DFT results

orthorhombic BaCa2S3 (Immm) | DFT-HSE06 | calculated E_g 3.2 eV
C15 ZrCr2 (Fd-3m) | HSEsol | calculated E_g 0.0 eV
tetragonal PdNi2Ga (P4/mmm) | mBEEF | calculated E_g 0.0 eV
orthorhombic W2Mo2Al3Pt (Cmm2), on the lattice of W2Mo2Ir3Pt | OFR2 | calculated E_g 0.0 eV